FrCuF3 (I4/mcm), Au dopant on a Cu site, substituted fraction x = 1/6 | EV93 | reflectivity R(λ = 589 nm): 0.883 % | n at 589 nm: 1.040 | extinction coefficient at 589 nm: 0.188 | n at 193 nm: 1.699 | extinction coefficient at 193 nm: 0.127
CsTcF6 (R-3m) | r2SCAN | reflectivity R(λ = 589 nm): 7.116 % | n at 589 nm: 1.728 | extinction coefficient at 589 nm: 0.000 | n at 193 nm: 1.418 | extinction coefficient at 193 nm: 0.016
Mg2Zr2PdAuIn2 (P-4m2) | SOGGA | reflectivity R(λ = 589 nm): 45.85 % | n at 589 nm: 3.099 | extinction coefficient at 589 nm: 2.468 | n at 193 nm: 1.207 | extinction coefficient at 193 nm: 2.470
PtBiAs (P213) | r2SCAN (remark: doubtful) | reflectivity R(λ = 589 nm): 59.29 % | n at 589 nm: 4.426 | extinction coefficient at 589 nm: 3.748
MgCd7Si4 (P-43m) | PBEsol | reflectivity R(λ = 589 nm): 60.27 % | extinction coefficient at 193 nm: 1.953
CaAl2O4 (P2_1/m), K dopant on a Ca site, substituted fraction x = 1/4 | r2SCAN (remark: doubtful: the moment doesn't fit the electron count, so bands are partly filled on this k-mesh) | reflectivity R(λ = 589 nm): 3.867 % | n at 589 nm: 1.478 | extinction coefficient at 589 nm: 0.097 | n at 193 nm: 2.049 | extinction coefficient at 193 nm: 0.099
Ba4SnS5 (I4/m) | ωB97X (remark: doubtful) | reflectivity R(λ = 589 nm): 10.77 % | extinction coefficient at 589 nm: 0.000
Heusler TiCu2Al | LDA | reflectivity R(λ = 589 nm): 41.77 % | n at 589 nm: 2.928 | extinction coefficient at 589 nm: 2.165 | n at 193 nm: 1.276 | extinction coefficient at 193 nm: 2.364
Cu2HgGeTe2S2 (Fmm2) | optB88-vdW | reflectivity R(λ = 589 nm): 32.50 % | n at 589 nm: 3.028 | extinction coefficient at 589 nm: 1.311 | n at 193 nm: 1.692 | extinction coefficient at 193 nm: 1.932
pyrochlore Lu2Sn2O7 | HSE06+BSE | reflectivity R(λ = 589 nm): 12.56 % | n at 589 nm: 2.098
Mg2ZrAgAuGa2 (P2/m) | PBEsol | reflectivity R(λ = 589 nm): 50.05 % | n at 589 nm: 3.469 | n at 193 nm: 0.856 | extinction coefficient at 193 nm: 1.909
TiAu4Zn3 (Cmmm) | PBEsol | reflectivity R(λ = 589 nm): 63.20 % | n at 589 nm: 2.759 | extinction coefficient at 589 nm: 3.983 | n at 193 nm: 1.204 | extinction coefficient at 193 nm: 1.786
Ca3Sn5GeP6 (Cm) | r²SCAN+rVV10 | reflectivity R(λ = 589 nm): 43.17 % | n at 589 nm: 4.333 | extinction coefficient at 589 nm: 1.435 | n at 193 nm: 0.641 | extinction coefficient at 193 nm: 2.186
TiMoGe4 (Pmn21) | TPSS | reflectivity R(λ = 589 nm): 50.22 % | n at 589 nm: 4.719 | extinction coefficient at 589 nm: 2.284 | n at 193 nm: 1.489 | extinction coefficient at 193 nm: 3.186
benitoite-type BaSi4O9, Bi dopant on a Si site (6-fold site), substituted fraction x = 1/8 | PBEsol | reflectivity R(λ = 589 nm): 10.45 % | n at 589 nm: 1.942 | extinction coefficient at 589 nm: 0.138 | n at 193 nm: 2.141 | extinction coefficient at 193 nm: 0.248
TaAg3 (P4/mmm) | PBEsol | reflectivity R(λ = 589 nm): 58.54 % | extinction coefficient at 589 nm: 3.550 | n at 193 nm: 1.224